{"formula": "Pd6Au2Ga", "sg": "P4_2/mnm, tetragonal", "xc": "r²SCAN", "principal EFG component Vzz at the Au site [×10²¹ V/m²]": -4.81, "gold electric field gradient (EFG) asymmetry parameter": 0.27, "size of the Au NMR quadrupolar coupling CQ [MHz]": 63.6, "frequency of the uppermost Au NQR line [MHz]": 32.2}
{"formula": "Cs2Hg2NiBr8", "sg": "C2/m, monoclinic", "xc": "r2SCAN+U+rVV10", "bromine 4p occupation number per atom": 5.6, "bromine 4p band centre (filled states only, valence band top at zero) [eV]": -1.72}
{"formula": "alpha-quartz GeO2", "case": "phosphorus–yttrium defect pair (P_Ge–Y_Ge)", "xc": "HSE", "magnetic moment (q = +1) [μB]": 1, "magnetic moment (q = 0) [μB]": 0}
{"formula": "LaI3", "sg": "Cmcm, orthorhombic", "xc": "r2SCAN with spin–orbit coupling", "intrinsic electrical conductivity divided by the relaxation time at 900 K [×10¹⁸ per Ω m s]": 2.7e-05}
{"formula": "Ba2ZnGe2O7", "sg": "P-421m", "case": "Sb on Ge's site, in the growth that favours it most", "xc": "r2SCAN with HSE06 band edges", "defect formation energy E^f for a mid-gap Fermi level [eV]": 0.83}
{"formula": "La2PtCuAu", "sg": "P2_1/m, monoclinic", "case": "197Au Mössbauer resonance", "xc": "r²SCAN", "Au Mössbauer ΔEQ [mm/s]": -2.37, "principal EFG component Vzz at the Au site [×10²¹ V/m²]": -19.6, "gold electric field gradient (EFG) asymmetry parameter": 0.95}
{"formula": "double perovskite La2ZnTiO6", "case": "holmium at the lanthanum position, under the most favorable growth conditions for the defect", "xc": "r2SCAN with HSE06 band edges", "defect formation energy E^f for a mid-gap Fermi level [eV]": 0.46}
{"formula": "RbCl2F8", "sg": "C2/m, monoclinic", "xc": "r²SCAN", "electron density-of-states effective mass [m_0]": 16, "effective density of states at the conduction band edge at 300 K [per cm³]": 1.6e+21, "ΔE to next CB (same spin) [eV]": 3.71, "effective mass of holes [m_0]": 11, "mdh* [m_0]": 20, "effective DOS Nv (T = 300 K) [per cm³]": 2.2e+21}